## Sc₃In₂AlN₆ (P2/m)
r²SCAN results
remark: doubtful
mean electron effective mass: 0.34 m_e

## HgAg₂SiS₄ (I4̄2m)
GGA-PBEsol results
mean electron effective mass: 0.13 m_e

## BaB₂GeO₆ (R3̄)
TM results
remark: doubtful
mean electron effective mass: 1.25 m_e

## CsMg₂Cd₂As₃ (Pmmm)
GGA-PBEsol results
mean electron effective mass: 0.09 m_e

## zinc metastannate (C2/m)
r²SCAN+rVV10 results
mean electron effective mass: 0.25 m_e

## AgZn₂AlSe₂S₂ (Fmm2)
r²SCAN results
mean electron effective mass: 0.18 m_e

## BaBTe₃ (P1)
r²SCAN results
mean electron effective mass: 1.53 m_e

## Sc₃AuO₆ (P1̄)
r²SCAN results
mean electron effective mass: 1.72 m_e

## Ba₂CN₂Cl₂ (C2/m)
DFT-LDA results
mean electron effective mass: 0.45 m_e

## NaBe₄P₃ (R3̄m)
r²SCAN+rVV10 results
mean electron effective mass: 0.35 m_e

## Nb₂O₂IBr₃ (P1)
GGA-PBEsol results
mean electron effective mass: 0.91 m_e

## AgCuAl2S2Te2 (C2)
HISS results
mean electron effective mass: 0.26 m_e

## Ra₃CaO₄ (Cmmm)
GGA-PBEsol results
mean electron effective mass: 0.51 m_e

## KNaMg₂As₂ (P4mm)
WC results
mean electron effective mass: 0.12 m_e

## Mg₂HgN₂ (C2/m)
r²SCAN results
mean electron effective mass: 0.30 m_e

## KTlZn₂F₆ (Fm3̄m)
WC results
mean electron effective mass: 0.70 m_e

## NaScTiPbO6 (R3)
r²SCAN results
mean electron effective mass: 1.02 m_e

## ZnAl2Se2S2 (P2)
LDA+U results
mean electron effective mass: 0.44 m_e

## Sr₄ZnCuO₆ (C2/m)
r²SCAN results
remark: doubtful
mean electron effective mass: 2.41 m_e

## Cs₄TeHI (I4mm)
GGA-PBEsol results
mean electron effective mass: 0.37 m_e

## MgZn₇SSe₇ (P3m1)
r²SCAN results
mean electron effective mass: 0.15 m_e

## ScInW2O8 (P-3m1)
r²SCAN results
mean electron effective mass: 1.22 m_e

## RbKPdBr4 (Pmmm)
rSCAN results
mean electron effective mass: 0.87 m_e

## Na₂CdI₄ (Cmmm)
TASK results
mean electron effective mass: 0.71 m_e

## MgPb₃S₂Se₂ (R3m)
HSE results
mean electron effective mass: 0.26 m_e

## Ag₂Au₂TeSe (Cmm2)
r²SCAN+D3(BJ) results
mean electron effective mass: 0.16 m_e

## Cd₂Pb₂STe₃ (P3m1)
HSE results
mean electron effective mass: 0.48 m_e

## In₂AlGaSbAs₃ (Cm)
HSE results
mean electron effective mass: 0.05 m_e

## B₄PAs₂Sb (R3m)
GFN1-xTB (tight binding) results
mean electron effective mass: 0.36 m_e

## GeSn₄SeTe₄ (I4mm)
optB88-vdW results
mean electron effective mass: 0.22 m_e

## B5PAsSb3 (R3m)
r²SCAN results
mean electron effective mass: 0.32 m_e

## Ba₃SrTe₂Br₄ (Pm)
rVV10 results
remark: doubtful
mean electron effective mass: 0.57 m_e